[LDA+U] Ba2CaPd3O6 [Fmmm], Cu substituting for Pd (site 2 of 2), 1 in 6: net μ_spin per cell = 1 μ_B, maximum spin magnetic moment on a single atom = 0.554 μ_B
[SevenNet-l3i5 (machine-learned potential)] Cs2ZnCl5 [P4/mmm]: cell volume per atom = 35 A^3/atom
[DFT (PBEsol)] Mg2La3Ag [P4/mmm]: calculated band-gap energy = 0.0 eV
[DD-RSH-CAM] trirutile ZnTa2O6, Ru on the Ta site, 1 out of 8: calculated largest gap near E_F = 3.656 eV, calculated electronic gap between occupied and empty levels = 3.656 eV, net μ_spin per cell = 3 μ_B, maximum spin magnetic moment on a single atom = 2.023 μ_B; vs measured: undoped ZnTa2O6 (Pbcn): band gap 4.36 eV
[HSE06 hybrid DFT] HgZn5S4Te2 [R3], P on the S site (site 1 of 2), 1 out of 8: calculated largest gap near E_F = 1.498 eV, calculated electronic gap between occupied and empty levels = 0.000 eV
[SevenNet-0 (machine-learned potential)] HfNbTi2C4 (010) [Cm], thickness t = 7.8 Å: γ_surf = 3.1 J/m2
[LDA+U] InCrO3 (001) [Pnma], thickness t = 10.3 Å (remark: not the ground state): calculated band-gap energy = 0.9 eV
[HSE03] Nb5GaSn2 [C2/c], neutral Sn-on-Ga antisite, 32-atom simulation cell: density of states within about 0.4 eV of the Fermi energy = 0.503 states/eV per atom